Simulation summary

We ran Meep, on PBEsol on Al2LaSi2 [#164] (gap: HSE06, wavelength: 365, period: 100, width: 30, height: 150) and found that its wire-grid polarisation extinction ratio for 365 nm light is 39.1 dB and its transmission of the wire grid at 365 nm is 65 %.

When rock-salt ScAs [Fm-3m] is calculated with Meep, on r2SCAN, the wire-grid polarisation extinction ratio for 365 nm light is 30.0 dB and the transmission of the wire grid at 365 nm is 65 %.

When Ir3HfH [#160] is calculated with Meep, on r2SCAN, the wire-grid polarisation extinction ratio for 365 nm light is 51.9 dB and the transmission of the wire grid at 365 nm is 57 %.

When Zr2OsPtSb2 [P-4m2] is calculated with Meep, on r2SCAN with the gap of HSE06, the wire-grid polarisation extinction ratio for 365 nm light is 52.3 dB and the transmission of the wire grid at 365 nm is 55 %.